{"compound": "TiSi2", "space_group": "Cmcm", "system": "interstitial Ti, having pushed one Si off its site", "method": "RPBE + dilute-defect thermodynamics", "remark": "not checked against measurements", "effective E_f of the defect in stoichiometric material at low T [eV]": 5.55}
{"compound": "am-Al2O3 with 7.2 F per nm² of surface", "system": "reaction Al* + 3 F* + Ga(NMe2)3(g) → Al vacancy + AlF2(NMe2)(g) + GaF(NMe2)2(g) at a top Al atom (originally bonded to 2 O and 2 F), A = 1.11 nm² per surface cell", "method": "r2SCAN+rVV10", "remark": "this method missed its lab check on which materials etch; one patch of a glass that a learned potential made; the surface is metastable, as it has a lower form", "total reaction energy per atom removed [eV]": 3.48}
{"compound": "monoclinic ZrO2", "space_group": "P21/c, #14", "system": "H–F complex (H(i)–F(i)), charge +1, spin 1/2, about C1 symmetry, nucleus: O with 1 F at 2.14 Å, 3 Zr at 2.19 to 2.23 Å and 1 O at 2.25 Å, with the most spin", "method": "hybrid DFT (HSE06)", "p-orbital spin population in the atom's PAW sphere [electrons]": 0.620}
{"compound": "Pca2_1 Hf0.5Zr0.5O2 (101) slab in vacuum (8 cation layers)", "system": "polarized along c, alternating planes of hafnium and zirconium, 3 oxygen per 37 Å² of each face exchanged one-to-one for NH", "method": "r2SCAN+rVV10", "remark": "not checked against measurements; it may have no barrier to the lower form; only metastable", "CN_eff (cation layer 1 from the polarization's positive face)": 5.0, "CN_eff (cation layer 2 from the polarization's positive face)": 6.3, "CN_eff (cation layer 3 from the polarization's positive face)": 6.7, "CN_eff (cation layer 4 from the polarization's positive face)": 6.7, "CN_eff (cation layer 5 from the polarization's positive face)": 6.3, "CN_eff (cation layer 6 from the polarization's positive face)": 6.6}
{"compound": "amorphous In-Ga-Zn oxide (In:Ga:Zn = 10:1:1)", "system": "O atom (bonded to 3 In and 1 Ga at 1.82 to 2.46 Å), defect-free, quenched sample 1", "method": "LAK on r2SCAN geometries", "remark": "such values missed their lab check; a learned potential made the glass", "electric quadrupole coupling constant C_Q of the O-17 nucleus [MHz]": 3.18}
{"compound": "charge-compensated Mo-doped polar orthorhombic Hf0.5Zr0.5O2 (Pca2_1) with Mo on 12.5% and vacancies on 6.25% of the cation sites", "system": "at zero stress, single quasirandom Zr14Hf12Mo4O64 supercell without domain walls, tensor axes: 1 long axis, 3 along P (P = 0 in fluorite)", "method": "DFT (PBEsol)", "remark": "not checked against measurements", "elastic constant C44 [GPa]": 58, "elastic constant C55 [GPa]": 25, "elastic constant C66 [GPa]": 68}
{"compound": "W in place of one Ni atom 1.6 Å below the Ni/Si-terminated NiSi(010) surface", "system": "axes b < a < c", "method": "BEEF-vdW on rescaled rev-vdW-DF2 geometries", "remark": "the same calculation in rev-vdW-DF2 missed its lab check on pure metals", "E_sub (W from W(s), Ni to FM Ni(s)) [eV]": 1.48, "ΔE_seg (this site minus the equivalent site at 5.0 Å depth) [eV]": -0.61}
{"compound": "amorphous In-Ga-Zn-O (In:Ga:Zn = 1:1:2)", "system": "Zn atom (bonded to 4 O; 2.33 Å from the defect) at interstitial H (charge -1; as H on metal; nearest metals Ga at 1.6 Å, Zn at 1.9 Å, Zn at 2.3 Å, In at 3.0 Å and Zn at 3.2 Å)", "method": "HSE06 on r2SCAN geometries", "remark": "such values missed their lab check; a learned potential made the glass; usually not the lowest form at this charge; includes a lasting rearrangement of the glass", "C_Q(⁶⁷Zn) [MHz]": 28.1}
{"compound": "monoclinic (P21/c) ZrO2 with Se on 6.25% of the anion sites", "system": "relaxed lattice, Zr32O60Se4 simulation cell", "method": "r2SCAN+rVV10", "remark": "not checked against measurements", "calculated band-gap energy (counting any defect levels) [eV]": 2.03}
{"compound": "4H-SiC", "system": "Ir interstitial defect (Ir(i)), total spin moment of 0 μB in the +3 charge state and 1 μB in the +2 charge state", "method": "HISS", "remark": "one charge is never the lowest (negative U); such values missed their lab check", "E_rel (q = +3, from the q = +2 geometry) [eV]": 0.60, "Huang–Rhys factor in charge state +3, starting from the geometry of charge state +2": 10, "ħΩ (charge +3, +3/+2 configuration coordinate) [meV]": 53, "E_rel (q = +2, from the q = +3 geometry) [eV]": 0.45, "Huang–Rhys factor in charge state +2, starting from the geometry of charge state +3": 8.7, "ħΩ (charge +2, +3/+2 configuration coordinate) [meV]": 45}
{"compound": "β-Ga2O3", "space_group": "C2/m, #12", "system": "C substituting for O (C(O)), 3-coordinate O site, mean O–Ga bond length 1.91 Å, spin-only moments 1 μB (charge +3) and 0 μB (charge +2), charge +3 in a higher-lying local minimum", "method": "hybrid DFT (HSE06)", "remark": "it has rearranged away from the named sites; one charge is never the lowest (negative U)", "(3+/2+) defect level above the top of the valence band [eV]": 1.64, "(3+/2+) defect level below the bottom of the conduction band [eV]": 2.57}
{"compound": "gas-phase dissociation RhCp2⁻ → RhCp⁻ + Cp", "method": "ωB97M-V//ωB97X-D3(BJ)", "remark": "not checked against measurements", "ΔE_diss(0 K) [eV]": 3.53}
{"compound": "a stack of amorphous SiO2 on rutile SnO2(101)", "system": "interface 2", "method": "TASK", "remark": "one small model of the interface; the same calculation in HSE06 missed its lab check", "valence band offset (VBM of rutile SnO2 less that of amorphous SiO2) [eV]": 0.42, "conduction band offset (CBM of amorphous SiO2 less that of rutile SnO2) [eV]": 5.37}
{"compound": "gaseous CH3CHCO", "system": "p = 10 Pa, p(N2) = 100 Pa", "method": "unimolecular rate theory on PBE0-D3(BJ)", "remark": "the same calculation in ωB97M-V missed its lab check on main-group rates; faster routes may be missing; the fastest channel needs a change of spin, so may be far slower", "log k upper limit (base 10, k in s⁻¹) for total one-step unimolecular decomposition at 100 °C": -28.0, "log k upper limit (base 10, k in s⁻¹) for total one-step unimolecular decomposition at 200 °C": -18.6, "log k upper limit (base 10, k in s⁻¹) for total one-step unimolecular decomposition at 300 °C": -12.6, "log k upper limit (base 10, k in s⁻¹) for total one-step unimolecular decomposition at 400 °C": -8.4, "lower-limit temperature for total one-step unimolecular decomposition at 0.01 s⁻¹ [°C]": 670}
{"compound": "EtI adsorbed on amorphous HfO2 with 6.7 OH per nm²", "system": "adsorbed without dissociation, 0.84/nm²", "method": "r2SCAN+rVV10", "remark": "one small patch, and a learned potential made the glass", "length of the shortest adsorbate-to-surface I-Hf bond [Å]": 3.52, "largest Δd(I-C) on adsorption [Å]": 0.017, "largest Δd(C-H) on adsorption [Å]": 0.006, "maximum change in C–C bond length upon adsorption [Å]": -0.003}
{"compound": "C2/m β-Ga2O3 with 5.56% F-for-O substitution (3.2×10²¹ dopants per cm³)", "system": "neutral dopant in a periodic supercell, site coordinated by 3 Ga (1 tetrahedral), undoped r2SCAN lattice parameters, C_s site symmetry, without SOC", "method": "DFT (r2SCAN)", "remark": "not checked against measurements; another form is close in energy, and other methods may prefer it", "E_V(doped) − E_V(undoped) with the host cores aligned [eV]": -0.105, "valence-band-edge spectral weight after doping [%]": 87, "percentage contribution of fluorine to the valence band maximum (VBM) [%]": 0.4, "change in CBM energy due to doping, with the host atom cores as reference [eV]": -0.267, "Bloch character retained by the conduction band edge [%]": 98, "F contribution to the conduction band minimum [%]": 1.7}